DFT results

Formula, System, Theory, Remark, Result
a-InGaZnO4, "12 non-hydroxyl O atoms (those within 4 Å of the defect) at interstitial H (charge -1; as a hydroxyl; nearest metals Ga at 2.5 Å, In at 2.6 Å, Zn at 2.8 Å, Zn at 2.9 Å and In at 3.1 Å)", DFT-r2SCAN, "not checked against measurements; a learned potential made the glass; it may ionize in a larger cell; metals trap two of the electrons, and in HSE06 such forms are almost never as stable as charge +1; without the cell's charged background, about 0.2 eV higher per unit of positive charge", average initial-state O 1s core-level binding energy shift relative to the same atoms in the defect-free structure -0.03 eV
"MIM capacitor with TiN(001) electrodes, amorphous HfO2 and amorphous SiO2 dielectrics and 1.7 added O per nm²", model's 3 O atoms bonded to three Hf in the amorphous SiO2 in a stack, PBEsol on r2SCAN geometries, atoms' shifts narrowly missed their lab check; one small model of the interface; the shift's zero is unsure by a few tenths of an eV; includes this model's interface dipole, "avg. initial-state O 1s BE shift vs. the mean BE in a-HfO2, 3–5.5 Å from the metal 0.00 eV; lower end of the range of initial-state O 1s XPS shifts relative to the mean line 3 to 5.5 Å away from the metal in amorphous HfO2 -0.14 eV; maximum O 1s initial-state CLS with respect to the average line position 3–5.5 Å from the metal in a-HfO2 0.14 eV"
"In-Ga-Zn oxide (amorphous, 1:1:2 metal atomic ratio)", "11 O atoms (those within 4 Å of the defect) at an O vacancy (charge +2; the missing O was bonded to 1 In, 1 Ga and 2 Zn; nearest metals Zn at 2.4 Å, In at 2.5 Å, Zn at 2.7 Å, Zn at 2.9 Å and Ga at 3.0 Å)", DFT-r2SCAN, "not checked against measurements; a learned potential made the glass; includes a lasting rearrangement of the glass; without the cell's charged background, about 0.2 eV higher per unit of positive charge", average initial-state O 1s core-level binding energy shift relative to the same atoms in the defect-free structure 0.31 eV
"In-Ga-Zn oxide (amorphous, 2:1:1 metal atomic ratio)", "10 non-hydroxyl O atoms (those within 4 Å of the defect) at interstitial H (charge -1; as a hydroxyl; nearest metals Zn at 2.4 Å, Zn at 2.5 Å, In at 2.6 Å, In at 2.8 Å and In at 3.0 Å)", DFT-r2SCAN, "not checked against measurements; a learned potential made the glass; metals trap two of the electrons, and in HSE06 such forms are almost never as stable as charge +1; without the cell's charged background, about 0.2 eV higher per unit of positive charge", average initial-state O 1s core-level binding energy shift relative to the same atoms in the defect-free structure -0.10 eV
"In-Ga-Zn oxide (amorphous, 1:4:1 metal atomic ratio)", "12 O atoms (those within 4 Å of the defect) at an O vacancy (charge 0; the missing O was bonded to 3 Ga; nearest metals Ga at 1.4 Å, Ga at 1.6 Å, Ga at 2.1 Å, Ga at 2.8 Å and Ga at 3.4 Å)", DFT-r2SCAN, not checked against measurements; a learned potential made the glass, average initial-state O 1s core-level binding energy shift relative to the same atoms in the defect-free structure 0.02 eV
"In-Ga-Zn oxide (amorphous, 1:3:2 metal atomic ratio)", "13 O atoms (those within 4 Å of the defect) at an O vacancy (charge 0; the missing O was bonded to 1 In, 1 Ga and 1 Zn; nearest metals Zn at 1.7 Å, In at 2.0 Å, Ga at 2.6 Å, Zn at 3.2 Å and Ga at 3.6 Å)", DFT-r2SCAN, not checked against measurements; a learned potential made the glass, average initial-state O 1s core-level binding energy shift relative to the same atoms in the defect-free structure -0.03 eV
Al2O3/Si(001) stack, model's 4 O atoms bonded to two Al in the amorphous Al2O3 in a stack, PBEsol on HSE06 geometries, atoms' shifts narrowly missed their lab check; one small model of the interface, "average initial-state binding-energy shift ΔEB of the O 1s level from its mean in the interior of the amorphous Al2O3 -1.28 eV; initial-state O 1s XPS shift (minimum, referenced to the average peak position inside the amorphous Al2O3 film) -1.51 eV; maximum initial-state O 1s binding energy minus the corresponding average inside the amorphous Al2O3 -0.90 eV"
"indium gallium oxide (amorphous, 1 In per 1 Ga)", "13 O atoms (those within 4 Å of the defect) at interstitial H (charge -1; as H on metal; nearest metals Ga at 1.8 Å, In at 2.0 Å, In at 2.7 Å, In at 3.1 Å and In at 3.4 Å)", DFT-r2SCAN, "not checked against measurements; a learned potential made the glass; usually not the lowest form at this charge; includes a lasting rearrangement of the glass; without the cell's charged background, about 0.2 eV higher per unit of positive charge", average initial-state O 1s core-level binding energy shift relative to the same atoms in the defect-free structure 0.02 eV
amorphous In-Zn oxide (In:Zn = 1:1), "12 non-hydroxyl O atoms (those within 4 Å of the defect) at interstitial H (charge -1; as a hydroxyl; nearest metals In at 2.6 Å, In at 2.6 Å, Zn at 2.7 Å, In at 2.7 Å and Zn at 2.7 Å)", DFT-r2SCAN, "not checked against measurements; a learned potential made the glass; the structure isn't a minimum in HSE06; it may ionize in a larger cell; metals trap two of the electrons, and in HSE06 such forms are almost never as stable as charge +1; includes a lasting rearrangement of the glass; without the cell's charged background, about 0.2 eV higher per unit of positive charge", average initial-state O 1s core-level binding energy shift relative to the same atoms in the defect-free structure -0.24 eV
SiO2 on relaxed Si0.75Ge0.25(001), model's 72 O atoms bonded to two Si in the amorphous SiO2 in a stack, PBEsol on HSE06 geometries, atoms' shifts narrowly missed their lab check; one small model of the interface; the alloy is an ordered stand-in, "average initial-state binding-energy shift ΔEB of the O 1s level from its mean in the interior of the amorphous SiO2 -0.03 eV; initial-state O 1s XPS shift (minimum, referenced to the average peak position inside the amorphous SiO2 film) -0.32 eV; maximum initial-state O 1s binding energy minus the corresponding average inside the amorphous SiO2 0.25 eV"
"In-Ga-Zn oxide (amorphous, 2:3:1 metal atomic ratio)", "11 O atoms (those within 4 Å of the defect) at an O vacancy (charge 0; the missing O was bonded to 1 In and 2 Ga; nearest metals Ga at 1.4 Å, Ga at 1.7 Å, In at 2.3 Å, Ga at 3.5 Å and Zn at 3.6 Å)", DFT-r2SCAN, not checked against measurements; a learned potential made the glass, average initial-state O 1s core-level binding energy shift relative to the same atoms in the defect-free structure 0.01 eV
"In-Ga-Zn oxide (amorphous, 10:1:1 metal atomic ratio)", "12 O atoms (those within 4 Å of the defect) at an O vacancy holding one H (charge +1; as H on metal; the missing O was bonded to 3 In; nearest metals In at 2.1 Å, In at 2.2 Å, In at 2.3 Å, In at 3.5 Å and In at 3.8 Å)", DFT-r2SCAN, "not checked against measurements; a learned potential made the glass; without the cell's charged background, about 0.2 eV higher per unit of positive charge", average initial-state O 1s core-level binding energy shift relative to the same atoms in the defect-free structure 0.18 eV
"In-Ga-Zn oxide (amorphous, 2:2:1 metal atomic ratio)", "12 non-hydroxyl O atoms (those within 4 Å of the defect) at interstitial H (charge -1; as a hydroxyl; nearest metals In at 2.6 Å, In at 2.6 Å, In at 2.7 Å, Ga at 2.8 Å and In at 2.8 Å)", DFT-r2SCAN, "not checked against measurements; a learned potential made the glass; it may ionize in a larger cell; metals trap two of the electrons, and in HSE06 such forms are almost never as stable as charge +1; without the cell's charged background, about 0.2 eV higher per unit of positive charge", average initial-state O 1s core-level binding energy shift relative to the same atoms in the defect-free structure -0.03 eV
"indium gallium oxide (amorphous, 1 In per 2 Ga)", "12 O atoms (those within 4 Å of the defect) at an O vacancy (charge 0; the missing O was bonded to 2 In and 2 Ga; nearest metals Ga at 1.8 Å, In at 1.8 Å, Ga at 2.2 Å, In at 2.8 Å and Ga at 3.5 Å)", DFT-r2SCAN, not checked against measurements; a learned potential made the glass; includes a lasting rearrangement of the glass, average initial-state O 1s core-level binding energy shift relative to the same atoms in the defect-free structure -0.01 eV
monoclinic HfO2(010) sandwiched between TiN(001) electrodes with an excess of 7.5 O atoms/nm², model's 10 O atoms bonded to two Ti and one Hf in the monoclinic HfO2(010) in a stack, PBEsol on r2SCAN geometries, atoms' shifts narrowly missed their lab check; one small model of the interface; the shift's zero is unsure by a few tenths of an eV, "site-averaged O 1s core-level binding-energy shift (initial-state approximation, referenced to the mean for monoclinic HfO2(010) sites 3 to 5.5 Å from the metal) -0.02 eV; minimum initial-state O 1s core-level shift relative to the mean line position 3 to 5.5 Å from the metal in monoclinic HfO2(010) -0.14 eV; highest O 1s binding-energy shift in the initial-state approximation, referenced to the average 3–5.5 Å from the metal in monoclinic HfO2(010) 0.25 eV"
"In-Ga-Zn oxide (amorphous, 4:2:3 metal atomic ratio)", "11 O atoms (those within 4 Å of the defect) at an O vacancy (charge +2; the missing O was bonded to 2 In and 2 Ga; nearest metals Ga at 2.3 Å, In at 2.3 Å, Ga at 2.6 Å, In at 2.6 Å and In at 3.4 Å)", DFT-r2SCAN, "not checked against measurements; a learned potential made the glass; without the cell's charged background, about 0.2 eV higher per unit of positive charge", average initial-state O 1s core-level binding energy shift relative to the same atoms in the defect-free structure 0.29 eV
La2O3 on HfO2 (both amorphous), model's 18 O atoms bonded to four Hf in the amorphous HfO2 in a stack, PBEsol on HSE06 geometries, atoms' shifts narrowly missed their lab check; one small model of the interface; includes this model's interface dipole, "average initial-state binding-energy shift ΔEB of the O 1s level from its mean in the interior of the amorphous La2O3 1.04 eV; initial-state O 1s XPS shift (minimum, referenced to the average peak position inside the amorphous La2O3 film) 0.82 eV; maximum initial-state O 1s binding energy minus the corresponding average inside the amorphous La2O3 1.41 eV"
"In-Ga-Zn oxide (amorphous, 2:1:2 metal atomic ratio)", "12 O atoms (those within 4 Å of the defect) at an O vacancy (charge 0; the missing O was bonded to 1 In, 1 Ga and 2 Zn; nearest metals Zn at 1.5 Å, Ga at 1.7 Å, In at 1.9 Å, Zn at 2.6 Å and Zn at 3.6 Å)", DFT-r2SCAN, not checked against measurements; a learned potential made the glass, average initial-state O 1s core-level binding energy shift relative to the same atoms in the defect-free structure -0.04 eV
a-Al2O3 on (-201)-oriented β-Ga2O3, model's 56 O atoms bonded to three Ga in the β-Ga2O3 in a stack, PBEsol on HSE06 geometries, atoms' shifts narrowly missed their lab check; one small model of the interface; the glass has partly ordered, mean initial-state O 1s binding-energy shift (relative to the mean line inside the β-Ga2O3) -0.15 eV; lowest initial-state O 1s binding-energy shift (relative to the mean line inside the β-Ga2O3) -0.46 eV; highest initial-state O 1s binding-energy shift (relative to the mean line inside the β-Ga2O3) 0.14 eV
amorphous Ga-Zn oxide (Ga:Zn = 1:1), "13 O atoms (those within 4 Å of the defect) at an O vacancy holding one H (charge +1; as H on metal; the missing O was bonded to 1 Ga and 3 Zn; nearest metals Zn at 1.7 Å, Zn at 1.8 Å, Zn at 2.6 Å, Ga at 3.2 Å and Ga at 3.2 Å)", DFT-r2SCAN, "not checked against measurements; a learned potential made the glass; includes a lasting rearrangement of the glass; without the cell's charged background, about 0.2 eV higher per unit of positive charge", average initial-state O 1s core-level binding energy shift relative to the same atoms in the defect-free structure 0.34 eV
"In-Ga-Zn oxide (amorphous, 5:1:6 metal atomic ratio)", "13 O atoms (those within 4 Å of the defect) at an O vacancy (charge 0; the missing O was bonded to 2 In, 1 Ga and 1 Zn; nearest metals Ga at 1.6 Å, In at 1.8 Å, Zn at 2.3 Å, In at 2.7 Å and In at 3.5 Å)", DFT-r2SCAN, not checked against measurements; a learned potential made the glass, average initial-state O 1s core-level binding energy shift relative to the same atoms in the defect-free structure -0.01 eV
Al2O3 on SiO2 (both amorphous), model's 15 O atoms bonded to two Al and one Si in the amorphous SiO2 in a stack, PBEsol on HSE06 geometries, atoms' shifts narrowly missed their lab check; one small model of the interface; includes this model's interface dipole, "average initial-state binding-energy shift ΔEB of the O 1s level from its mean in the interior of the amorphous Al2O3 0.64 eV; initial-state O 1s XPS shift (minimum, referenced to the average peak position inside the amorphous Al2O3 film) -0.01 eV; maximum initial-state O 1s binding energy minus the corresponding average inside the amorphous Al2O3 1.59 eV"
"In-Ga-Zn oxide (amorphous, 1:2:1 metal atomic ratio)", "12 O atoms (those within 4 Å of the defect) at interstitial H (charge -1; as H on metal; nearest metals Zn at 1.7 Å, Ga at 1.9 Å, Ga at 2.5 Å, Ga at 2.8 Å and Zn at 3.1 Å)", DFT-r2SCAN, "not checked against measurements; a learned potential made the glass; usually not the lowest form at this charge; includes a lasting rearrangement of the glass; without the cell's charged background, about 0.2 eV higher per unit of positive charge", average initial-state O 1s core-level binding energy shift relative to the same atoms in the defect-free structure -0.15 eV
amorphous Ga2O3, "11 O atoms (those within 4 Å of the defect) at interstitial H (charge -1; as H on metal; nearest metals Ga at 1.5 Å, Ga at 2.7 Å, Ga at 2.9 Å, Ga at 3.1 Å and Ga at 3.4 Å)", DFT-r2SCAN, "not checked against measurements; a learned potential made the glass; usually not the lowest form at this charge; without the cell's charged background, about 0.2 eV higher per unit of positive charge", average initial-state O 1s core-level binding energy shift relative to the same atoms in the defect-free structure -0.13 eV